Within r²SCAN, VIr₅ (P4/mmm) (using the VPt₅ cell parameters) (remark: without LO-TO splitting) is found to have a top zone-centre optical mode of 226 cm-1. In₆P₄AsSb (P3m1) was studied in TASK (remark: doubtful: the gap is so narrow that the bands may be crossed or inverted), where its calculated band gap E_g equals 0.11 eV. Within LDA (VWN), Nb2TiSnS8 (P-1) (+3% uniaxial strain along [001]) is found to have a calculated band gap E_g of 0.00 eV. Within LDA, MgCu3S2Te2 (R3m) (remark: doubtful: it includes the strain energy of another functional's geometry) is found to have a ΔE_f of -0.29 eV/atom.